Computed values

Q: What does r²SCANh give for Nb2FePtSn2 [No. 122] (-1.5% biaxial strain in the (100) plane)?
A: The calculated band-gap energy is 1.11 eV.

Task: estimate the BEEF-vdW result for Ag2Ga2SSe3 [R3m] (on the lattice of In2Ga2SSe3).
Answer: calculated band-gap energy 0.00 eV